DFT results

At the r2SCAN level, 12R-Ba4Mn3NbO12 shows a largest atomic moment of 2.87 μB, a magnetisation of 0.00 T and a lead of parallel spins over the best other order of -29 meV per magnetic atom.
At the r2SCAN+U level, Mn5H2F8 [I41md] shows a largest atomic moment of 4.25 μB, a magnetisation of 0.00 T and a lead of parallel spins over the best other order of -29 meV per magnetic atom.
At the r2SCAN+U level, Na4CuMn5O10 [P-1] shows a largest atomic moment of 3.46 μB, a magnetisation of 0.00 T and a lead of parallel spins over the best other order of -39 meV per magnetic atom.
According to PBE, CeFeAu6 [Fm-3m] has a largest atomic moment of 3.21 μB, a magnetisation of 0.00 T and a size of the spin polarisation at Fermi level of 0.0 %.